{"formula": "bare Pt(111) surface", "case": "reaction AlMe3 → AlMe2* + Me* (dissociative adsorption), lateral cell area of 1.07 nm²", "xc": "r²SCAN+rVV10", "remark": "its electronic state is in doubt; other bonds change too; the saddle covers only a later part of the step", "Bader atomic charge Q(Pt) of the reacting atom in the transition-state structure [e]": -0.04, "Bader atomic charge Q(Al) of the reacting atom in the transition-state structure [e]": 2.27, "Bader atomic charge Q(C) of the reacting atom in the transition-state structure [e]": -0.13}